Simulation summary

When Sr3Ca3SiS8 in R-3m is calculated with SevenNet-0 (machine-learned potential), the bulk modulus is 53 GPa.
When ZnGa2Te2Se2 in C2 is calculated with PBEsol+U+D3(BJ)-ATM, the transverse speed of sound in a polycrystal is 2.084 km/s and the elastic Debye temperature is 233.9 K.
We ran PBEsol on Ti3Mo2Zn in P4/mmm and found that its bulk modulus is 152 GPa.
When Cs2Cd2SPo2 in C2/m (+3% uniaxial strain along [001]) is calculated with LDA, the uniaxial stress, positive in tension is 0.485 GPa.